DFT results

At the PBEsol, from the Fermi surface level, Ti3InN [Pm-3m] shows a direction-averaged plasma frequency of 1.55 eV.

According to the Bethe-Salpeter equation (on r2SCAN's bands), K3Si3B2O10Cl [P1] (gap: G0W0) has an E_b^BSE (lowest singlet exciton) of 1.044 eV, an energy offset ΔE of the lowest optically bright exciton from the lowest singlet state of 0.000 meV, a splitting between the lowest singlet and the first non-dark singlet of 0.000 meV, a total oscillator strength f_tot of the first bright exciton of 0.59 per nm³, a lowest bright exciton oscillator strength for optimally polarised light of 1.8 per nm³ and a singlet–triplet exchange splitting of the lowest exciton of 187.9 meV.

According to DFT (r2SCAN), TeO3 [Fd-3m] has a r2SCAN high-frequency relative permittivity of 3.35.

At the r2SCAN, from the Fermi surface level, LuZnGe [#194] shows a direction-averaged plasma frequency of 2.76 eV.

At the DFT (r2SCAN) level, Ca₃Au₄Zn₂Ga₅ [#71] shows an average volume per atom of 19 Å³ per atom.

According to DFT (r2SCAN), Th₂Te [#194] has an average volume per atom of 34 Å³ per atom.

According to DFT (r2SCAN), LuTiN₂ [#166] has a bulk modulus B_0 of 235 GPa.

At the phonons alone in r2SCAN, at 300 K level, Pd4AuTl2Se2 [P4/mmm] shows an electron λ_mfp (300 K, r2SCAN) of 4.8 nm.

At the DFT (PBEsol) level, CaY3Pd4 [Im-3m] (wavelength: 633, thickness: 10) shows a CIELAB yellow-blue coordinate b* of 16, a C*_ab of 17, a solar absorptance of a flat surface of 39 %, a T_vis (daylight, 10 nm thick film) of 48 %, a hyperbolic window width ΔE of 0.00 eV and a reflectance difference between polarizations at 633 nm of 0 points.

At the r2SCAN+rVV10 level, In₅Sb [#12] shows a theoretical band gap E_g of 0.0 eV.

According to DFT (r2SCAN), MgIrSn₄ [#140] has a ρ_calc of 8.56 g/cm³, an atomisation energy per atom of 3.79 eV atom⁻¹ and a density of states at the Fermi level of 0.454 per eV per atom.

According to linear response in PBEsol, B2 AgZn has an electron-phonon coupling parameter λ_el-ph of 0.37.